U2RhC2 (I4/mmm); optB86b-vdW; density of states within about 0.2 eV of the Fermi energy: 1.624 states/eV per atom; spin polarization ratio near the Fermi energy: 54.68 %; largest on-site spin moment: 0.823 μ_B
Sn$_3$O$_4$ (P2$_1$/c), $\mathrm{Cu_{Sn}}$ (6-fold site), substituted fraction x = 1/12; r2SCAN+rVV10 (remark: doubtful: the moment doesn't fit the electron count, so bands are partly filled on this k-mesh); total spin moment m$_s$ of the cell: 1.804 μ_B; largest on-site spin moment: 0.994 μ_B
V2Pd2AgAu (C2); r²SCAN (remark: doubtful); magnetization M: 0.0 Bohr magnetons per atom
LaScC(010) surface (Pmmn), film thickness 9.2 Å; r2SCAN+SOC (remark: doubtful: it includes the strain energy of another functional's geometry); surface formation energy: 0.9 J/m²
LaScFe$_2$O$_6$ (R3); r²SCAN; largest on-site spin moment: 4.021 μ_B
Rb$_2$HgGeSe$_4$, slab cut parallel to the (001) plane, ca. 14 Å thick, in the ordered crystal's own setting, outermost Se sites occupied by S; GGA-PBEsol; workfunction: 5.2 eV
Ba2LaRuO6 (R-3), Li_Ru, 1 out of 4; HSE (remark: not the ground state; doubtful: the run may have ended in a false, metastable or unconverged electronic or spin state); calculated largest gap near E$_F$: 0.600 eV; calculated energy separation between the highest filled and lowest empty states: 0.600 eV; total spin moment m$_s$ of the cell: 5 μ_B; largest on-site spin moment: 0.533 μ_B
ZrV4W (F-43m), neutral Zr-on-W antisite, 24-atom cell; GGA-PBEsol; density of states within about 0.4 eV of the Fermi energy: 1.306 states/eV per atom